Task: estimate the r²SCAN+rVV10 result for the etch step (*N)SiF3 + HF(g) + H2O(g) → *NH + H2O(g) + SiF4(g) (HF breaking the last Si-N back bond, with H2O as the proton's relay; once the site has reacted with 2 HF; the site also has a dative bond to *NH2) on amorphous Si3N4 with NH2 and NH surface densities of 4.3 and 4.3 nm⁻² (reactant geometry at Si: r(Si–F) = 1.61, 1.61, 1.63 Å and r(Si–N) = 1.72, 2.15 Å, scissile bond 1.72 Å, A_cell = 1.16 nm²) (remark: its edge-sharing tetrahedra may be unusually reactive; one patch of a glass that a learned potential made; one site of one small amorphous model; the surface is metastable, as it has a lower form).
Answer: bond length d_N–H in the product for the bond formed in the reaction 1.02 angstrom